DFT results

crystal, symmetry, system, method, remark, result
free-standing (-101) slab of monoclinic (P21/c) HfO2 with 8 cation layers, -, "+1.5% in-plane biaxial strain, unpassivated", one-shot HSE06 on r2SCAN+rVV10 orbitals and geometries, not checked against measurements; the k-mesh can miss a band edge, ionisation energy (mean of both faces) 7.40 eV; χ (mean of both faces) 1.42 eV; calculated bandgap energy (counting any surface states) 6.0 eV
amorphous Si3N4 surface with 4.3 NH2 nm⁻² and 4.3 NH nm⁻², -, "Mo(CO)6 adsorbed on a full inhibitor layer of trichloro(propyl)silane (bound by Si(nPr)Cl3 + H* → SiC3H7Cl2* + HCl; 2.6 per nm²), less one molecule per cell,, lateral cell area 1.16 nm², under 10 Pa of gas", transition-state theory on ωB97M-V//r2SCAN+rVV10, not checked against measurements; one patch of a glass that a learned potential made; the slab has a lower form; with estimated vibrations, "log10(θ) at adsorption-desorption equilibrium for the intact molecule, 250 °C, reactions ignored -7.8"
the sublimation Al2(C4H11N2)2(Me)4(s) → Al2(C4H11N2)2(Me)4(g) (C4H11N2 has SMILES CC(C)(C)N[NH-]), -, "molecular crystal, space group Pca21, 4 formula units per primitive cell, hypothetical packing copied from the Ga analogue, an ordered model of a disordered crystal", rev-vdW-DF2, this method missed its lab check on differences between like compounds; this functional's sublimation energies depend on the pseudopotentials, "sublimation energy at 0 K without ZPE 122.1 kJ/mol; enthalpy of sublimation at 298 K, estimated as the static sublimation energy minus 2RT 117.2 kJ/mol; energy cost of breaking up the lattice into free molecules without geometry relaxation 126.0 kJ/mol; ΔE_relax (isolated molecule, crystal geometry → optimized geometry) -3.9 kJ/mol"
SiClF2(a) → SiF2(a) + Cl(a) on the Si-terminated (112) face of the tetragonal polymorph of WSi2, -, -, rev-vdW-DF2, the saddle has no imaginary mode on a rigid slab; the surface itself rearranges, transition-state Si–Cl bond length for the bond being broken 2.74 angstrom; net charge on the adsorbate at the saddle point (Bader partitioning) -0.71 e; ZPVE correction to the forward barrier height -0.02 eV
wurtzite Al0.75Sc0.25N co-doped with Be on 8.33% of cation sites and O on 8.33% of anion sites, -, "zero stress, single Al32Sc12Be4N44O4 SQS, monodomain state", HSE, not checked against measurements, "e33 2.35 C m⁻²; e31 -0.57 C m⁻²; e15 -0.22 C m⁻²; effective piezoelectric stress coefficient e31,f of a clamped film -1.78 C m⁻²"
AlMeCl2 adsorbed on bare W(110), -, "coverage 0.88 per nm², reacted: split into AlCH3 (on W) and 2 × Cl (on W), 2 Al-Cl bonds opened", r2SCAN+rVV10, "this method missed its lab check; counts from the monomer, though the vapour can be largely dimers; other products may be lower", reactive adsorption energy relative to the gas-phase molecule (negative = exothermic) -3.61 eV
GeMe4 adsorbed on bare Cu(111), -, associative (non-dissociative) adsorption at 1.14 nm⁻², r2SCAN+rVV10, -, "E_def,surf 0.00 eV; adsorbate contribution to the deformation energy 0.01 eV; adsorbate-surface interaction energy relative to the deformed fragments -0.47 eV; dispersion component of the adsorption energy from the nonlocal correlation functional -0.37 eV"
Ge, Fd-3m, "under uniaxial compression along [111], all other stress components relaxed", r²SCAN, -, true stress in compression at 20% strain 20.3 GPa
bare MgO(100), -, "surface Mg atom (bonded to 5 O, and to W of the adsorbate; level with the adsorbate-free surface's top heavy atom) beside intact adsorbed W(CO)6, coverage 0.71 per nm²", PBEsol ΔSCF on r2SCAN+rVV10 geometries, "its lab check passed, but had no case like this", Mg 2p3/2 binding energy shift relative to the substrate peak 0.60 eV
NO adsorbed on the Mo (110) facet, -, -, RPBE//rev-vdW-DF2, the same calculation in rev-vdW-DF2 missed its lab check, "E_ads (negative if bound) -2.97 eV; ΔE_form with NH3, H2O and H2 gases as the energy reference 1.13 eV"
amorphous In-Zn oxide (In:Zn = 1:1), -, "Zn atom (bonded to 5 O; 2.83 Å from the defect) at interstitial H (charge -1; as H on metal; nearest metals Zn at 1.7 Å, In at 1.8 Å, Zn at 2.7 Å, Zn at 2.8 Å and Zn at 2.8 Å)", HSE06 on r2SCAN geometries, such values missed their lab check; a learned potential made the glass; usually not the lowest form at this charge, zinc-67 quadrupolar coupling C_Q 10.7 MHz
SiCH2CHCH2 on Co/Si-terminated CoSi2(110), -, -, optB88-vdW//rev-vdW-DF2, the same calculation in rev-vdW-DF2 missed its lab check, "ΔE_form with CH4, SiH4 and H2 gases as the energy reference 1.94 eV"
"vacancy on an O site in a stack of (010)-oriented monoclinic HfO2 between W(110) electrodes, enriched by 5.6 O atoms per square nanometre", -, "site in the monoclinic-phase HfO2 film with 3 Hf bonds, 9.0 Å from the electrode's outermost plane at interface 1, 9.4×10¹³ cm⁻²", r²SCAN, one site in one model; not checked against measurements, "defect formation energy for electrons exchanged with the electrode Fermi level, with respect to O2 molecules 6.85 eV; ΔE_scav for O from this site to an interstitial position in the bulk-like part of the electrode (< 0 favourable) 7.02 eV; energy change on moving this site's O atom to the closer interface (negative if energetically favorable) 2.79 eV"
ZnInGaO4, R3m, Bi on In's site, DD-RSH-CAM, "spin-orbit coupling matters here, and is left out; the host's gap may be too wide", trap level E_t − E_v (2+/0) 2.75 eV; trap depth E_c − E_t (2+/0) 1.72 eV
tungstenite (WS2), P6_3/mmc, La substitutional on W, HSE, the carriers may be the host's own; not converged with the cell's size; not checked against measurements, "ZPL of the conduction-band-to-defect transition (initial charge state 0) 1.26 eV; relaxation energy E_rel (electron capture, initial charge 0) 0.02 eV; E_em (radiative e⁻ capture, initial charge 0) 1.24 eV; photoluminescence linewidth at 300 K for recombination of a conduction-band electron with the defect in charge state 0 0.08 eV"
amorphous In-Ga-Zn-O (In:Ga:Zn = 1:1:2), -, "O atom (bonded to 2 Ga and 1 Zn; 3.71 Å from the defect) at interstitial H (charge -1; as H on metal; nearest metals Zn at 1.7 Å, In at 1.9 Å, Zn at 3.2 Å, Ga at 3.3 Å and Ga at 3.3 Å)", LAK on r2SCAN geometries, such values missed their lab check; a learned potential made the glass; usually not the lowest form at this charge, ¹⁷O quadrupole coupling constant (C_Q) 4.81 MHz